First-principles data

r²SCAN+rVV10 gives an isolated slab with 6 metal-atom layers built from bulk P21/c Hf0.5Zr0.5O2 in the (001) orientation (Hf and Zr in alternate planes, 2×1 cell, bare, doped with 2 Sm for Hf and 1 O vacancy per 53 Å² cell, dopants in the middle layers) (remark: not checked against measurements; includes a rearrangement of a face) a Sm solution energy with bixbyite Sm2O3 as source and monoclinic HfO2 as sink of 0.423 eV per Sm.
PBEsol on r²SCAN+rVV10 geometries gives an isolated slab with 6 metal-atom layers built from bulk P21/c HfO2 in the (001) orientation (2×1 cell, bare, doped with 2 Sm for Hf and 1 O vacancy per 53 Å² cell, dopants in the outermost cation layer) (remark: not checked against measurements; includes a lasting rearrangement of the host) a Sm solution energy with bixbyite Sm2O3 as source and monoclinic HfO2 as sink of -0.462 eV per Sm and a doping-induced change in the vacuum level difference (dopant-side surface minus opposite surface) of -1.34 eV.
one-shot HSE06 on r²SCAN+rVV10 orbitals and geometries gives a free-standing (001) film of 6 cation layers cut from polar orthorhombic (Pca21) ZrO2 (polar axis c, 1×2 cell, with 2 × (OH⁻ added on the positive face and H⁺ added on the negative face), doped with 2 Sm for Zr and 1 O vacancy per 53 Å² cell, dopants in the middle layers) (remark: not checked against measurements; the doped film is only metastable; includes a rearrangement of a face) a Sm solution energy with bixbyite Sm2O3 as source and monoclinic ZrO2 as sink of -0.122 eV per Sm.